Calculated properties

SrCu2Si2 in I4/mmm, (102) surface by DFT (r2SCAN) -> WF 3.16 eV
Sc6Zr2Ta2C9 in P-1 by DFT (r2SCAN) -> computed Eg 0.00 eV
Ca16La7BeSb8O48 in P1 by r2SCANh -> computed Eg 1.44 eV
zircon scandium orthovanadate by DFT (r2SCAN) -> formation energy from the elements -3.15 eV atom⁻¹